amorphous SiO2 surface carrying 4.1 × 10¹⁴ OH/cm², band of the O-H stretch of hydrogen-bonded OH bonded to Si (one mode per cell) at the reacting site after the step O-H* + O-HfCl3* → (O)2HfCl2* + HCl (earlier: HfCl4 binds at O-H and loses Cl as HCl), cell area 1.5 nm² by PBEsol (remark: one small patch, and a learned potential made the glass; the product may have lower forms) → avg. bond length (stretching bonds) 0.989 Å
otherwise hydrogen-terminated Si(110) surface, band of the Si-H stretch of SiH bonded to three Si (2 modes per cell) at the reacting site after the step SbH3(g) → SbH2* + H* (at two bonded surface atoms (bare Si and bare Si)), cell area 1.3 nm² by r²SCAN+rVV10 (remark: the product may have lower forms) → avg. bond length (stretching bonds) 1.495 Å, longitudinal Cartesian force constant between the bonded atoms 15.7 eV/Å²